r2SCAN predicts that In2GaF5 (P4/mmm) has a Ga 4p PDOS per atom integrated over occupied states of 0.6, a Ga 4p-band center vs. VBM (occupied states) of -5.30 eV, a F 2p PDOS per atom integrated over occupied states of 5.6 and a F 2p-band center vs. VBM (occupied states) of -3.90 eV.
r2SCAN predicts that Ti3Ni2Au3 (P-62m) has a Ti 3d partial density of states at the Fermi level per eV per Ti atom of 1.11, a Ni 3d partial density of states at the Fermi level per eV per Ni atom of 0.26 and an Au 5d partial density of states at the Fermi level per eV per Au atom of 0.12.
r2SCAN gives Sb2O2(Se2O5)(SeO3)2 (Pc, no. 7) an O 2p PDOS per atom integrated over occupied states of 4.8 and an O 2p-band center vs. VBM (occupied states) of -3.08 eV.
r2SCAN predicts that Ca2IrPd3As4 (P-4m2) has a zz component of the Ca electric-field-gradient tensor in its principal axis system of -0.38 ×10²¹ V/m², a Ca quadrupolar asymmetry parameter η_Q of 0.10, a size of the Ca NMR quadrupolar coupling C_Q of 0.373 MHz and a highest zero-field quadrupole resonance frequency of the Ca nuclei of 0.080 MHz.
r²SCAN+U shifted to the HSE06 gap predicts that AgCoIrF6 (P-31c, no. 163) has a long-wavelength index of refraction of 1.65, an ε_∞ of 2.71, an index of refraction n for 589 nm light of 1.67, a Δn (long-wavelength limit) of 0.041, a Δn(589 nm) of 0.043 and a constringence of 37.
r²SCAN+rVV10 gives BiCu2AlSe4 (I-42m, no. 121) a C11 of 78.8 GPa, a C12 of 62.9 GPa, a C13 of 54.2 GPa, a C33 of 72.9 GPa, a C44 of 2.3 GPa and a C66 of 5.5 GPa.
r2SCAN predicts that Sr3MgSi2O8 (P-3m1) has an in-plane (ab) hole effective mass of 5.7 m_0 and a c-axis hole mass m_h,c of 2.5 m_0.
r²SCAN+rVV10 predicts that Fr4USe5 (I4, no. 79) has an average Fr Bader charge of 0.79 e, an average U Bader charge of 1.98 e and an average Se Bader charge of -1.03 e.
r2SCAN predicts that K2TlAsF6 (P1, no. 1) has an As 4s PDOS per atom integrated over occupied states of 1.6, an As 4s-band center vs. VBM (occupied states) of -7.19 eV, an As 4p PDOS per atom integrated over occupied states of 1.4, an As 4p-band center vs. VBM (occupied states) of -4.92 eV, a F 2p PDOS per atom integrated over occupied states of 5.6 and a F 2p-band center vs. VBM (occupied states) of -3.45 eV.
HSE06 gives BaGa4Sb2O12 (I4/m, no. 87) a calculated E_gap of 4.52 eV.
r2SCAN gives MnFe15 (Pm-3m, no. 221) a C_abs/V of a small sphere in water (400–700 nm) of 15 μm²/μm³ and a C_abs/V of a small sphere in water (700–1350 nm) of 4.0 μm²/μm³.
r2SCAN predicts that CaYIn2 (P4/mmm, no. 123) has a ρ × λ (worst axis) of 20.2 ×10⁻¹⁶ Ω m².
r²SCAN+rVV10 predicts that YB (Cmcm, no. 63) has a calculated E_gap of 0.00 eV.
r2SCAN predicts that Zr4N5 (I4/m, no. 87) has a reflectance (λ = 450 nm) of 34 %, a reflectance (λ = 550 nm) of 27 %, a reflectance (λ = 633 nm) of 19 % and a reflectance (λ = 650 nm) of 18 %.
r2SCAN predicts that ZrCoGe3 (Pbcm) has a density of states at the Fermi level of 0.43 per eV per atom.
r2SCAN predicts that Sr2AlUS6 (P21/c) has a zz component of the Sr electric-field-gradient tensor in its principal axis system of -2.62 ×10²¹ V/m², a Sr quadrupolar asymmetry parameter η_Q of 0.29, a size of the Sr NMR quadrupolar coupling C_Q of 19.3 MHz, a highest zero-field quadrupole resonance frequency of the Sr nuclei of 3.20 MHz, a zz component of the Al electric-field-gradient tensor in its principal axis system of 0.47 ×10²¹ V/m² and an Al quadrupolar asymmetry parameter η_Q of 0.46.
r²SCAN+U predicts that VSiO(PO4)2 (P4/ncc, no. 130) has an average on-site plus induced spin moment μ_s per V of 1 Bohr magnetons.
r2SCAN predicts that CaY2Pd9 (P4/mmm, no. 123) has an unscreened plasma frequency of 4.03 eV, an RMS Fermi velocity of 4.30 ×10⁵ m/s, a λ × ρ_0 of 15.7 ×10⁻¹⁶ Ω m², a plasma frequency along the direction where it is lowest of 3.82 eV, a max. plasma freq. of 4.13 eV and a resistivity–mean free path product along the best axis of 15.0 ×10⁻¹⁶ Ω m².
r2SCAN predicts that Pd2CuSn (Pmma, no. 51) has a C44 of 44.6 GPa, a C55 of 44.9 GPa and a C66 of 59.0 GPa.
r2SCAN predicts that K3Bi2(PO4)3 (C2/c) has a r2SCAN band gap without spin-orbit coupling of 4.50 eV.
r²SCAN+rVV10 predicts that Y4PtTe3 (Cmmm, no. 65) has a color coordinate L* of 59, a CIELAB red-green coordinate a* of 2, a CIELAB b* of -4 and a C*_ab of 4.
r²SCAN+rVV10 gives C6H4ClNO3 (P21/c) a density-of-states mass of conduction electrons of 4.4 m_0, a conduction band effective density of states N_c at 300 K of 2.3e+20 cm⁻³, a gap to the next-higher conduction band of 0.00 eV, a hole eff. mass of 3.7 m_0, a density of states effective mass of holes of 4.7 m_0 and an effective valence band density of states (300 K) of 2.6e+20 cm⁻³.
r²SCAN+rVV10 predicts that C12H14CoF2N2O8 (C2/m, no. 12) has a first-order pressure coefficient of the electronic gap of -23.6 meV/GPa, a calculated bandgap volume deformation potential α_V of 0.50 eV, a calculated hydrostatic deformation potential of the lowest direct gap (dE/d ln V) of 0.49 eV, a fractional change in magnetic moment per fractional change in volume of -0.07 and a K of 21.1 GPa.
r2SCAN gives SrIr2Sn2 (I4/mmm, no. 139) a Sr 4d partial density of states at the Fermi level per eV per Sr atom of 0.23, an Ir 5d partial density of states at the Fermi level per eV per Ir atom of 0.28, a Sn 5s partial density of states at the Fermi level per eV per Sn atom of 0.034 and a Sn 5p partial density of states at the Fermi level per eV per Sn atom of 0.18.